First-principles data

- reaction Ru(C6H6)(chd)* + O* → Ru(cyclo[CH2CHCHCHCHCH])(C6H6)* + OH* on Ru(0001), chd: 1,3-cyclohexadiene: rev-vdW-DF2 stretched C-H bond length in the TS geometry (bond breaking) 1.64 Å, length of the forming H-O bond in the transition state 1.07 Å, imaginary frequency of the transition state (magnitude, rigid slab) 373 cm-1, q$_{ads}$(TS), net Bader charge -0.42 e, ZPE(TS) − ZPE(reactant state) -0.13 eV